Simulation summary

Crystal; Space group; System; Method; Remark; Result; observed
B4CoFe3; Pm, monoclinic; +1.5% strain applied along the [010] axis; RPBE; -; magnetic moment 0.44 μB per atom; -
Li2NbO6Ta; C2/c, monoclinic; -; MACE-MPA-0 (machine-learned potential); -; energy relative to the C2/m ordering -0.338 meV atom⁻¹; -
Hf3O8Zr; P1, triclinic; -; SevenNet-0 (machine-learned potential); -; compression modulus 167 GPa; -
MnReS4; P2/m, monoclinic; -; PET-OMat-S (machine-learned potential); without LO-TO splitting; ω_max(Γ) 443 cm⁻¹; -
NaLiTa2O6; R32; +4.5% uniaxial strain along [1-100]; vdW-DF-cx; -; theoretical direct gap Eg,dir 2.795 eV; -
Nb3P4Ta; R-3m, rhombohedral; -; r²SCAN; -; formation energy -0.65 eV atom⁻¹; -
HgSeTe2Zn2; P3m1, trigonal; -; LDA; -; theoretical electronic band gap 0.00 eV; -
Ga2Al2Sb3As; C2; -; PBE; -; electron effective mass 0.03 m0; -
AlAs3GaIn; P3m1, trigonal; -; PBEsol; -; lowest q = 0 optical phonon frequency ν_opt (minus sign if imaginary) 42.39 cm⁻¹; -
Cu4S2SeTe; R3m, rhombohedral; -; PBE; -; cell volume per atom 20.2 Å^3/atom; -
ideal β-cristobalite germanium(IV) oxide; -; ε_biax = +2% in the (110) plane; AM05; -; theoretical electronic band gap 1.70 eV; unstrained GeO2 (rutile, P42/mnm): band gap = 4.68 eV
Fe3Co3PtNi5; Pm; -; EAM (force field); without LO-TO splitting; ω_max(Γ) 305 cm⁻¹; -